Simulation summary

- Hf2MnIn (P4/mmm), double counting: fixed, bands: pbesol, kelvin: 600: PBEsol+DMFT at 600 K with a fixed double counting, paramagnetic Eg (DMFT, paramagnetic) 0.0 eV, m*/m_DFT from DMFT 1.11, linear specific-heat coefficient γ (DMFT, per f.u.) 4.8 mJ/(mol K²), DMFT persistent local moment 0.18 μB, maximum instantaneous local moment along a single axis (DMFT) 1.78 μB
- TiNb3VTe2Se6 (P6_3/mmc, No. 194), double counting: fixed, kelvin: 600: PBEsol+DMFT at 600 K with a fixed double counting, paramagnetic Eg (DMFT, paramagnetic) 0.0 eV, m*/m_DFT from DMFT 1.71, linear specific-heat coefficient γ (DMFT, per f.u.) 16.6 mJ/(mol K²), largest long-lived local moment of the paramagnet along a single axis from dynamical mean-field theory 0.64 μB, maximum instantaneous local moment along a single axis (DMFT) 1.89 μB
- Co3Ge (P63/mmc), double counting: fixed, bands: r2scan, kelvin: 600: r2SCAN+DMFT at 600 K with a fixed double counting, paramagnetic Eg (DMFT, paramagnetic) 0.0 eV, largest long-lived local moment of the paramagnet along a single axis from dynamical mean-field theory 0.34 μB, maximum instantaneous local moment along a single axis (DMFT) 1.46 μB
- Fe3Co4Ga (Im-3m, No. 229), double counting: fixed, bands: r2scan, kelvin: 600: r2SCAN+DMFT at 600 K with a fixed double counting, paramagnetic Eg (DMFT, paramagnetic) 0.0 eV, largest long-lived local moment of the paramagnet along a single axis from dynamical mean-field theory 2.46 μB, maximum instantaneous local moment along a single axis (DMFT) 2.70 μB
- CoNi3B2 (Fmm2, No. 42), double counting: fixed, bands: r2scan, kelvin: 600: r2SCAN+DMFT at 600 K with a fixed double counting, paramagnetic Eg (DMFT, paramagnetic) 0.0 eV
- L12 Ni3Pd, double counting: fixed, kelvin: 600: PBEsol+DMFT at 600 K with a fixed double counting, paramagnetic Eg (DMFT, paramagnetic) 0.0 eV, m*/m_DFT from DMFT 2.10, linear specific-heat coefficient γ (DMFT, per f.u.) 77.3 mJ/(mol K²), largest long-lived local moment of the paramagnet along a single axis from dynamical mean-field theory 0.40 μB, maximum instantaneous local moment along a single axis (DMFT) 1.05 μB
- TaVFe4 (F-43m, No. 216), double counting: fixed, bands: r2scan, kelvin: 600: r2SCAN+DMFT at 600 K with a fixed double counting, paramagnetic Eg (DMFT, paramagnetic) 0.0 eV, largest long-lived local moment of the paramagnet along a single axis from dynamical mean-field theory 0.66 μB, maximum instantaneous local moment along a single axis (DMFT) 1.97 μB
- Ta4Nb2C5 (C2/m, No. 12): r2SCAN+DMFT at 600 K with a fixed double counting, paramagnetic Eg (DMFT, paramagnetic) 0.0 eV, m*/m_DFT from DMFT 1.03, maximum instantaneous local moment along a single axis (DMFT) 1.65 μB, largest long-lived local moment of the paramagnet along a single axis from dynamical mean-field theory 0.05 μB
- Ni6PdPt (Fm-3m, No. 225), double counting: fixed, bands: r2scan, kelvin: 600: r2SCAN+DMFT at 600 K with a fixed double counting, paramagnetic Eg (DMFT, paramagnetic) 0.0 eV, largest long-lived local moment of the paramagnet along a single axis from dynamical mean-field theory 0.31 μB, maximum instantaneous local moment along a single axis (DMFT) 1.03 μB
- Ti6Fe7Zn5 (R-3m, No. 166), double counting: fixed, bands: r2scan, kelvin: 600: r2SCAN+DMFT at 600 K with a fixed double counting, paramagnetic Eg (DMFT, paramagnetic) 0.0 eV, largest long-lived local moment of the paramagnet along a single axis from dynamical mean-field theory 0.76 μB, maximum instantaneous local moment along a single axis (DMFT) 1.94 μB
- Pd8Te (I4/mmm, No. 139): PBEsol+DMFT at 600 K with a fixed double counting, paramagnetic Eg (DMFT, paramagnetic) 0.0 eV, m*/m_DFT from DMFT 1.10, linear specific-heat coefficient γ (DMFT, per f.u.) 17.5 mJ/(mol K²), maximum instantaneous local moment along a single axis (DMFT) 0.68 μB, largest long-lived local moment of the paramagnet along a single axis from dynamical mean-field theory 0.10 μB
- L12 Co3Pt, double counting: fixed, bands: r2scan, kelvin: 600: r2SCAN+DMFT at 600 K with a fixed double counting, paramagnetic Eg (DMFT, paramagnetic) 0.0 eV